Computed values

| Formula | System | Theory | Remark | Shortest W–W bond length [Å] | Longest W–W bond [Å] | W–Cl bond length to the adsorbate [Å] |
|---|---|---|---|---|---|---|
| clean W(110) | surface W atom (bonded to 10 W, and to Cl of the adsorbate; level with the adsorbate-free surface's top heavy atom; one of 3 alike) beside the adsorbed product of the step AlCl3 → AlCl2* + Cl*, coverage 0.88 × 10¹⁴ cm⁻² | r2SCAN+rVV10 | the product may have lower forms | 2.68 | 3.20 | 2.57 |